First-principles data

| Formula | Symmetry | Case | Method | Result |
|---|---|---|---|---|
| La2Ag3InAl4 | P-4m2 | Zn_Ag center (5-fold site), 1 in every 12 substituted | N12 | density of states within about 0.4 eV of the Fermi level 0.484 states/eV per atom |
| AgZnGa | I4mm | Al_Zn center, 1 in every 9 substituted | LDA | density of states within about 0.4 eV of the Fermi level 0.246 states/eV per atom |
| CoNi6Ge4 | P3m1 | - | rev-vdW-DF2 | density of states within about 0.4 eV of the Fermi level 0.562 states/eV per atom |
| epsilon-Fe5Al8 | - | Ti_Fe center (12-fold site), 1 in every 10 substituted | r2SCAN | density of states within about 0.4 eV of the Fermi level 0.435 states/eV per atom; spin polarisation near the Fermi level -26.31 %; net spin moment of the cell 18.37 μB; largest spin moment on one atom 2.614 μB |